Relaxed structures from a DFT study of these cases:
- cleavage on the (10-10) plane of Y (P63/mmc)
- the (10-10) surface of Y (P63/mmc); cut between atomic planes 2.13 Å apart

They can include metastable forms, forms that only their symmetry keeps from distorting, and reference structures, such as a clean host or a free molecule. Many lattices were held, and may come from another functional. Learned potentials proposed many of the starting structures, and made any amorphous part.

A slab (10 Y atoms), relaxed in r2SCAN with the first 2 atoms held:
10
Lattice="3.6857 0 0 0 5.6944 0 0 0 29.5" pbc="T T F"
Y 1.843 1.424 13.698
Y 1.843 4.271 15.826
Y 0 4.271 7.411
Y 1.843 4.271 10.014
Y 0 1.424 10.324
Y 0 4.271 12.846
Y 0 1.424 16.677
Y 0 4.271 19.199
Y 1.843 1.424 19.51
Y 0 1.424 22.112

A slab (10 Y atoms), relaxed in r2SCAN with the first 2 atoms held:
10
Lattice="3.6857 0 0 0 5.6944 0 0 0 27.4" pbc="T T F"
Y 0 1.424 12.634
Y 0 4.271 14.762
Y 0 1.424 6.464
Y 0 4.271 8.4
Y 1.843 1.424 9.418
Y 1.843 4.271 11.571
Y 1.843 1.424 15.825
Y 1.843 4.271 17.977
Y 0 1.424 18.996
Y 0 4.271 20.932

A slab (10 Y atoms), relaxed in r2SCAN with the first 2 atoms held:
10
Lattice="3.6857 0 0 0 5.6944 0 0 0 26.3" pbc="T T F"
Y 0 4.271 12.634
Y 1.843 1.424 13.698
Y 0.004 4.271 6.355
Y 1.842 1.424 7.441
Y 1.844 4.271 9.391
Y 0 1.424 10.5
Y 1.838 4.271 15.832
Y 3.684 1.424 16.941
Y 3.675 4.271 18.89
Y 1.839 1.424 19.976
